Computed values

Formula; Symmetry; Method; Density [g/cm^3]; ΔE vs. competing phases [meV/atom]; Cohesive energy [eV atom⁻¹]; DOS at the Fermi level [per eV per atom]
AlCoGa; P4mm; r2SCAN; 6.45; 90; 3.99; 0.23